Simulation summary

Q: What does r2SCAN+rVV10 give for the 180° domain wall on (010) in polar orthorhombic (Pca21) Hf0.944La0.028Ta0.028O2 (with the tetragonal pattern kept and the polar layers in register, one random arrangement of 216 sites) (remark: not checked against measurements; its three steps pass no Ta)?
A: The average barrier for the planar wall to advance one step, O not leaving its cation tetrahedron is 78 mJ/m².